At the DFT (PBE) level, a (110)-oriented NiCuAl2 surface (space group P4/mmm, tetragonal) (thickness t = 6.1 Å) shows a density of states N(E) averaged over approximately E_F ± 0.2 eV of 0.407 states/eV per atom.

According to MACE-MPA-0 (machine-learned potential), a (11-20)-oriented CoNi2Si6 surface (space group P-3m1, trigonal) (thickness t = 5.7 Å) has a surface energy σ of 1.3 J/m².